{"compound": "Ti3MgLa2Ca2O12", "space_group": "#1", "method": "r²SCAN", "remark": "signs depend on the cell's orientation", "Pockels coefficient (r11) [pm/V]": 48.9, "Pockels coefficient (r12) [pm/V]": -21.4, "Pockels coefficient (r22) [pm/V]": 16.0, "Pockels coefficient (r62) [pm/V]": 10.5, "Pockels coefficient (r31) [pm/V]": 10.2, "Pockels coefficient (r42) [pm/V]": 4.54}
{"compound": "SeF", "space_group": "P1", "method": "r2SCAN and r2SCAN+rVV10", "remark": "signs depend on the cell's orientation", "Pockels coefficient (r11) [pm/V]": 2.57, "Pockels coefficient (r12) [pm/V]": 1.43, "Pockels coefficient (r53) [pm/V]": 1.40, "Pockels coefficient (r22) [pm/V]": -1.33, "Pockels coefficient (r63) [pm/V]": -1.26, "Pockels coefficient (r42) [pm/V]": -1.25}
{"compound": "Ag5AuF4", "space_group": "Cm", "method": "r²SCAN", "remark": "signs depend on the cell's orientation", "Pockels coefficient (r31) [pm/V]": -2.41, "Pockels coefficient (r11) [pm/V]": -1.46, "Pockels coefficient (r53) [pm/V]": -1.44, "Pockels coefficient (r21) [pm/V]": 1.26, "Pockels coefficient (r23) [pm/V]": -0.91, "Pockels coefficient (r33) [pm/V]": 0.86}
{"compound": "ThK5F9", "space_group": "#36", "method": "r²SCAN", "remark": "signs depend on the cell's orientation", "Pockels coefficient (r33) [pm/V]": -0.49, "Pockels coefficient (r13) [pm/V]": 0.45, "Pockels coefficient (r42) [pm/V]": 0.19, "Pockels coefficient (r23) [pm/V]": 0.05, "Pockels coefficient (r51) [pm/V]": 0.01}
{"compound": "CuPt-ordered GaInP2", "method": "r²SCAN", "remark": "signs depend on the cell's orientation", "Pockels coefficient (r33) [pm/V]": -3.46, "Pockels coefficient (r22) [pm/V]": 1.19, "Pockels coefficient (r51) [pm/V]": 0.75, "Pockels coefficient (r13) [pm/V]": 0.67}
{"compound": "Al2La2GeS8", "space_group": "#36", "method": "r²SCAN", "remark": "signs depend on the cell's orientation", "Pockels coefficient (r33) [pm/V]": -1.50, "Pockels coefficient (r13) [pm/V]": 1.21, "Pockels coefficient (r42) [pm/V]": 0.59, "Pockels coefficient (r23) [pm/V]": 0.53, "Pockels coefficient (r51) [pm/V]": 0.40}
{"compound": "VCuAg2Te4", "space_group": "#111", "method": "r2SCAN and r2SCAN+rVV10", "remark": "signs depend on the cell's orientation", "Pockels coefficient (r41) [pm/V]": 0.38, "Pockels coefficient (r63) [pm/V]": -0.28}
{"compound": "TiIn2MgO6", "space_group": "#146", "method": "r²SCAN", "remark": "signs depend on the cell's orientation", "Pockels coefficient (r33) [pm/V]": -6.06, "Pockels coefficient (r13) [pm/V]": -3.23, "Pockels coefficient (r11) [pm/V]": -2.86, "Pockels coefficient (r51) [pm/V]": -1.60, "Pockels coefficient (r22) [pm/V]": 0.45, "Pockels coefficient (r41) [pm/V]": 0.34}
{"compound": "PrP3O9", "space_group": "#20", "method": "r²SCAN", "remark": "signs depend on the cell's orientation", "Pockels coefficient (r63) [pm/V]": -1.04, "Pockels coefficient (r41) [pm/V]": -0.49, "Pockels coefficient (r52) [pm/V]": -0.31}
{"compound": "Zr2(AsO4)2(SO4)", "space_group": "Cc", "method": "r²SCAN", "remark": "signs depend on the cell's orientation", "Pockels coefficient (r21) [pm/V]": -0.43, "Pockels coefficient (r23) [pm/V]": 0.26, "Pockels coefficient (r33) [pm/V]": 0.13, "Pockels coefficient (r51) [pm/V]": 0.02}
{"compound": "Ag3Ge5P6", "space_group": "#217", "method": "r²SCAN", "remark": "signs depend on the cell's orientation", "Pockels coefficient (r41) [pm/V]": 0.51}
{"compound": "GaPOS3", "space_group": "#1", "method": "r²SCAN", "remark": "signs depend on the cell's orientation", "Pockels coefficient (r62) [pm/V]": 0.87, "Pockels coefficient (r32) [pm/V]": -0.68, "Pockels coefficient (r42) [pm/V]": 0.63, "Pockels coefficient (r33) [pm/V]": -0.51, "Pockels coefficient (r61) [pm/V]": 0.36, "Pockels coefficient (r21) [pm/V]": 0.26}
{"compound": "monoclinic Cu2SiS3", "space_group": "Cc", "method": "r²SCAN", "remark": "signs depend on the cell's orientation", "Pockels coefficient (r51) [pm/V]": -0.97, "Pockels coefficient (r13) [pm/V]": -0.81, "Pockels coefficient (r33) [pm/V]": -0.64, "Pockels coefficient (r53) [pm/V]": 0.30}
{"compound": "Zn3Ca4F14", "space_group": "#189", "method": "r²SCAN", "remark": "signs depend on the cell's orientation", "Pockels coefficient (r11) [pm/V]": -1.55}
{"compound": "TiRhAs", "space_group": "F-43m", "method": "r²SCAN", "remark": "signs depend on the cell's orientation", "Pockels coefficient (r41) [pm/V]": -0.54}
{"compound": "SiO2", "space_group": "C222", "method": "r²SCAN", "remark": "signs depend on the cell's orientation", "Pockels coefficient (r41) [pm/V]": 0.05, "Pockels coefficient (r63) [pm/V]": -0.02, "Pockels coefficient (r52) [pm/V]": 0.00}